Simulation summary

formula & space group & case & theory & remark & result \\
\hline
Pb3Sn2SeTe4 & R3m & - & GGA-PBEsol & - & elastic tensor component C33 68.68 GPa; elastic tensor component C44 47.88 GPa; Poisson's ratio (Voigt–Reuss–Hill average) 0.244; vL (polycrystal) 3.357 km s⁻¹; polycrystalline shear wave velocity 1.954 km s⁻¹; elastic-constant Debye temperature TD 204.5 K \\
BaGeO3 & R-3 & +0.5% biaxial strain in the (11-20) plane & rigid-ion Morse (force field) & - & V/N 14.1 Å³ per atom \\
BaIrSiO6 & P312 & - & r2SCAN meta-GGA & without LO-TO splitting & highest phonon wavenumber at q = 0 (without LO–TO splitting) 750 cm^-1 \\
ordered Mg0.25Zn0.75Se0.5Te0.5 & Pm & - & GGA-PBEsol & - & hole effective mass (harmonic mean over directions) 0.222 m0; polycrystalline shear modulus in the Voigt-Reuss-Hill approximation 21.67 GPa; Young's modulus (Voigt–Reuss–Hill average) 57.04 GPa; Poisson's ratio (Voigt–Reuss–Hill average) 0.316; vL (polycrystal) 4.000 km s⁻¹ \\